Crystal; Space group; Method; Remark; Formation energy [eV/atom]
AlIn3SbAs3; R3m, No. 160; DFT (LDA); doubtful: it includes the strain energy of another functional's geometry; -0.20
SrCdPF; P4/nmm; DFT-PBE; -; -1.81